Computed values

| formula | symmetry | functional | lowest optical phonon at the zone centre (negative if imaginary) [cm⁻¹] |
|---|---|---|---|
| AlTa6SiC4 | P-6m2, hexagonal | PET-OMat-S (machine-learned potential) | 52.90 |